## monoclinic RbO2F2 (C2/m, No. 12), (010) facet, 4.4 Å slab
DFT-PBEsol results
density of states within about 0.2 eV of the Fermi level: 0.977 states/eV per atom

## orthorhombic MgZr3 (Pmmn, No. 59)
DFT-PBEsol results
density of states within about 0.2 eV of the Fermi level: 0.933 states/eV per atom